## rucklidgeite (PbBi$_{2}$Te$_{4}$), two-dimensional crystal, 1L
r2SCAN+rVV10 results
average nearest-neighbour interatomic distance: 3.124 angstrom
geometric thickness (center to center of the outermost atoms): 11.34 angstrom
a-axis length: 4.423 angstrom

## CuO (P42/mmc), (101) surface, 5.0 Å film
DFT (PBEsol) results
average nearest-neighbour interatomic distance: 1.848 angstrom
film thickness (nucleus to nucleus): 3.539 angstrom
minimum nearest-neighbour distance: 1.823 angstrom

## Sc3Ga2N5 (C2/m), (001) surface, 19.7 Å film
DFT (PBEsol) results
average nearest-neighbour interatomic distance: 2.066 angstrom
film thickness (nucleus to nucleus): 18.68 angstrom
minimum nearest-neighbour distance: 1.921 angstrom

## orthorhombic WMo (No. 65), (100) slab, film thickness 6.3 Å
DFT (PBEsol) results
average nearest-neighbour interatomic distance: 2.591 angstrom
film thickness (nucleus to nucleus): 4.407 angstrom
minimum nearest-neighbour distance: 2.584 angstrom

## InSb, (110) film, about 9 Å thick, with P for the outermost Sb
DFT (PBE) results
average nearest-neighbour interatomic distance: 2.672 angstrom
geometric thickness (center to center of the outermost atoms): 6.819 angstrom
minimum distance d$_{min}$ from a substitution site to any atom in the rest of the slab: 2.577 angstrom

## trigonal InAlN$_{2}$ (No. 156), (11-20) slab, film thickness 8.3 Å
DFT (PBE) results
average nearest-neighbour interatomic distance: 1.931 angstrom
film thickness (nucleus to nucleus): 7.052 angstrom
minimum nearest-neighbour distance: 1.818 angstrom

## rhombohedral SrCu$_{2}$Ga (No. 166), (11-20) slab, film thickness 4.2 Å
DFT (PBEsol) results
average nearest-neighbour interatomic distance: 2.582 angstrom
film thickness (nucleus to nucleus): 2.161 angstrom
minimum nearest-neighbour distance: 2.427 angstrom

## monoclinic Sc$_{2}$Sb$_{2}$S$_{3}$Te$_{3}$ (No. 8), two-dimensional crystal, 2L
PBE+D3(BJ) results
average nearest-neighbour interatomic distance: 2.656 angstrom
geometric thickness (center to center of the outermost atoms): 16.93 angstrom
average spacing between adjacent layers: 9.694 angstrom